Computed values

r2SCAN+D3(BJ) predicts that chlorine monofluoride (ClF) (P2<sub>1</sub>/c, no. 14) (remark: without LO-TO splitting) has a highest optical phonon frequency at Γ of 692 1/cm. DFT-PBEsol predicts that As<sub>6</sub>Ga<sub>5</sub>In (P31m, no. 157) (-3% strain applied along the [11-20] axis) (remark: without LO-TO splitting) has a highest optical phonon frequency at Γ of 274 1/cm. DFT (r2SCAN) predicts that Mg3ZnZr4Bi4 (I4mm) (remark: without LO-TO splitting) has a highest optical phonon frequency at Γ of 243 1/cm. rev-vdW-DF2 predicts that PbSTe (P6<sub>3</sub>mc, no. 186) (remark: without LO-TO splitting) has a highest optical phonon frequency at Γ of 189 1/cm. PET-MAD-S 1.6 (machine-learned potential) gives HKSe (Ama2, no. 40) (remark: doubtful: it relaxed to a cell whose proportions differ from the given one's by over 8%; without LO-TO splitting) a highest optical phonon frequency at Γ of 2397 1/cm. DFT (r2SCAN) gives AlLuO<sub>6</sub>W (P312, no. 149) (remark: without LO-TO splitting) a highest optical phonon frequency at Γ of 829 1/cm. PET-MAD-S 1.6 (machine-learned potential) predicts that HfTi<sub>2</sub>Zn (P4/mmm, no. 123) (remark: doubtful: it relaxed to a cell whose proportions differ from the given one's by over 8%; without LO-TO splitting) has a highest optical phonon frequency at Γ of 222 1/cm. hybrid DFT (HSE06) predicts that Al<sub>3</sub>BiIn<sub>3</sub>P<sub>5</sub> (Cm, no. 8) (remark: without LO-TO splitting) has a highest optical phonon frequency at Γ of 431 1/cm. N12 gives NbOs<sub>3</sub> (Pm-3m, no. 221) (remark: without LO-TO splitting) a highest optical phonon frequency at Γ of 182 1/cm. DFT-PBEsol predicts that CuSr (Cmcm, no. 63) (remark: without LO-TO splitting) has a highest optical phonon frequency at Γ of 172 1/cm. DFT (r2SCAN) predicts that Cd<sub>2</sub>Pb<sub>2</sub>SeTe<sub>3</sub> (R3m, no. 160) (lattice fixed to that of Cd<sub>2</sub>Hg<sub>2</sub>SeTe<sub>3</sub>) (remark: without LO-TO splitting) has a highest optical phonon frequency at Γ of 202 1/cm. DFT-PBEsol predicts that Ag<sub>3</sub>PtSc<sub>4</sub> (P4/mmm, no. 123) (remark: without LO-TO splitting) has a highest optical phonon frequency at Γ of 253 1/cm. BEEF-vdW predicts that Cu2ThBr6 (P-31m) (remark: without LO-TO splitting) has a highest optical phonon frequency at Γ of 178 1/cm. N12 predicts that SbTe<sub>3</sub> (P4/mmm, no. 123) (remark: without LO-TO splitting) has a highest optical phonon frequency at Γ of 144 1/cm. rVV10 gives GaSbSe4 (P-42c) (remark: without LO-TO splitting) a highest optical phonon frequency at Γ of 261 1/cm. PET-OMAD-S (machine-learned potential) gives Re<sub>3</sub>Ru<sub>5</sub> (P-6m2, no. 187) (remark: without LO-TO splitting) a highest optical phonon frequency at Γ of 236 1/cm. DFT (r2SCAN) gives Ca<sub>2</sub>Pd<sub>3</sub>Si (R-3m, no. 166) (+2% equibiaxial strain in (11-20)) (remark: without LO-TO splitting) a highest optical phonon frequency at Γ of 247 1/cm. PET-OMat-S (machine-learned potential) gives SrCa3S4 (P4/mmm) (remark: without LO-TO splitting) a highest optical phonon frequency at Γ of 280 1/cm. DFT-PBEsol gives Ca3Ga6BiSb2 (C2/m) (remark: without LO-TO splitting) a highest optical phonon frequency at Γ of 213 1/cm. rVV10 predicts that zirconium(IV) selenide (ZrSe<sub>2</sub>) (R-3m, no. 166) (lattice fixed to that of ZrS<sub>2</sub>) (remark: without LO-TO splitting) has a highest optical phonon frequency at Γ of 268 1/cm. SevenNet-l3i5 (machine-learned potential) gives Cd<sub>2</sub>Ga<sub>3</sub>SiY<sub>6</sub> (I4mm, no. 107) (remark: without LO-TO splitting) a highest optical phonon frequency at Γ of 204 1/cm. DFT (r2SCAN) gives O<sub>5</sub>PbTi<sub>2</sub> (Pmmn, no. 59) (3 GPa) (remark: without LO-TO splitting) a highest optical phonon frequency at Γ of 815 1/cm. DFT (r2SCAN) predicts that LN-type zinc metatitanate (remark: without LO-TO splitting) has a highest optical phonon frequency at Γ of 783 1/cm. DFT (r2SCAN) predicts that Ag3Cu (I4/mmm) (remark: without LO-TO splitting) has a highest optical phonon frequency at Γ of 181 1/cm. DFT-PBEsol predicts that Ni<sub>2</sub>SnZr<sub>2</sub> (Cmmm, no. 65) (remark: without LO-TO splitting) has a highest optical phonon frequency at Γ of 258 1/cm. DFT (r2SCAN) predicts that B2 AlPd (+1.12% shear, axes [110] and [001]) (remark: without LO-TO splitting) has a highest optical phonon frequency at Γ of 245 1/cm. DFT (r2SCAN) gives BaCuS<sub>3</sub>Y (Cmcm, no. 63) (+1.12% shear, axes [001] and [010]) (remark: without LO-TO splitting) a highest optical phonon frequency at Γ of 318 1/cm. hybrid DFT (HSE06) predicts that BeN<sub>2</sub>OSr<sub>3</sub> (P4/mmm, no. 123) (remark: without LO-TO splitting) has a highest optical phonon frequency at Γ of 1235 1/cm. DFT (r2SCAN) gives GaIn<sub>3</sub>P<sub>3</sub>Sb (R3m, no. 160) (remark: without LO-TO splitting) a highest optical phonon frequency at Γ of 352 1/cm. DFT (r2SCAN) gives As<sub>8</sub>B<sub>3</sub>Ga<sub>5</sub> (R3m, no. 160) (remark: without LO-TO splitting) a highest optical phonon frequency at Γ of 644 1/cm. hybrid DFT (HSE06) predicts that MgHgBeS3 (Imm2) (-4.5% biaxial strain in the (001) plane) (remark: without LO-TO splitting) has a highest optical phonon frequency at Γ of 581 1/cm. SevenNet-l3i5+D3(BJ) (machine-learned potential) predicts that AuCsO<sub>2</sub> (C2/m, no. 12) (remark: without LO-TO splitting) has a highest optical phonon frequency at Γ of 534 1/cm.